| Crystal | Space group | System | Method | Result |
|---|---|---|---|---|
| trigonal Pd3Te4 | #164 | spin-orbit: if heavy | Eliashberg theory (on r2SCAN's linear response, with PBEsol's spin-orbit correction) | ξ_0 (clean limit, r2SCAN + any SOC correction) 267 nm; λ × mean-squared phonon energy from r2SCAN (SOC correction included, if any) 77 meV² |
| rhombohedral AgPt3Sc4 | #166 | - | Eliashberg theory (on r2SCAN's linear response, with PBEsol's spin-orbit correction) | ξ_0 (clean limit, r2SCAN + any SOC correction) 264 nm; λ × mean-squared phonon energy from r2SCAN (SOC correction included, if any) 76 meV²; electron-phonon-coupling-weighted log-average phonon energy 6.4 meV |
| TaCr2 | P63/mmc | - | Eliashberg theory (on r2SCAN's linear response, with PBEsol's spin-orbit correction) | ξ_0 (clean limit, r2SCAN + any SOC correction) 58 nm; λ × mean-squared phonon energy from r2SCAN (SOC correction included, if any) 420 meV²; electron-phonon-coupling-weighted log-average phonon energy 22.9 meV |
| IrGa4Al | I4/mcm | - | Eliashberg theory (on r2SCAN's linear response, with PBEsol's spin-orbit correction) | ξ_0 (clean limit, r2SCAN + any SOC correction) 29 nm; product λ⟨ω²⟩ of EPC constant and mean square phonon frequency 239 meV²; ω_log (r2SCAN, with any SOC correction) 12.6 meV |
| La2Cu2Hg | Cmmm | - | Eliashberg theory (on r2SCAN's linear response, with PBEsol's spin-orbit correction) | ξ_0 (clean limit, r2SCAN + any SOC correction) 97 nm; product λ⟨ω²⟩ of EPC constant and mean square phonon frequency 64.5 meV²; ω_log (r2SCAN, with any SOC correction) 7.0 meV |
| tetragonal InHf5 | #123 | spin-orbit: if heavy | Eliashberg theory (on r2SCAN's linear response, with PBEsol's spin-orbit correction) | ξ_0 (clean limit, r2SCAN + any SOC correction) 279 nm; λ × mean-squared phonon energy from r2SCAN (SOC correction included, if any) 72 meV² |
| L12 Ir3Sc | #221 | - | Eliashberg theory (on r2SCAN's linear response, with PBEsol's spin-orbit correction) | ξ_0 (clean limit, r2SCAN + any SOC correction) 41 nm; λ × mean-squared phonon energy from r2SCAN (SOC correction included, if any) 233 meV²; ω_log (r2SCAN, with any SOC correction) 14.9 meV |
| tetragonal Hf8N5 | #115 | - | Eliashberg theory (on r2SCAN's linear response, with PBEsol's spin-orbit correction) | ξ_0 (clean limit, r2SCAN + any SOC correction) 129 nm; λ × mean-squared phonon energy from r2SCAN (SOC correction included, if any) 628 meV²; ω_log (r2SCAN, with any SOC correction) 17.1 meV |
| orthorhombic TaSc4N5 | #71 | - | Eliashberg theory (on r2SCAN's linear response, with PBEsol's spin-orbit correction) | ξ_0 (clean limit, r2SCAN + any SOC correction) 80 nm; λ × mean-squared phonon energy from r2SCAN (SOC correction included, if any) 922 meV²; electron-phonon-coupling-weighted log-average phonon energy 19.7 meV |
| hexagonal InPtSc | #189 | - | Eliashberg theory (on r2SCAN's linear response, with PBEsol's spin-orbit correction) | ξ_0 (clean limit, r2SCAN + any SOC correction) 130 nm; λ × mean-squared phonon energy from r2SCAN (SOC correction included, if any) 153 meV²; ω_log (r2SCAN, with any SOC correction) 10.9 meV |
| cubic HgPdSr2 | #225 | spin-orbit: if heavy | Eliashberg theory (on r2SCAN's linear response, with PBEsol's spin-orbit correction) | ξ_0 (clean limit, r2SCAN + any SOC correction) 5270 nm; λ × mean-squared phonon energy from r2SCAN (SOC correction included, if any) 25 meV² |
| Sc2SbS | R-3m | spin-orbit: if heavy | Eliashberg theory (on r2SCAN's linear response, with PBEsol's spin-orbit correction) | ξ_0 (clean limit, r2SCAN + any SOC correction) 616 nm; λ × mean-squared phonon energy from r2SCAN (SOC correction included, if any) 216 meV² |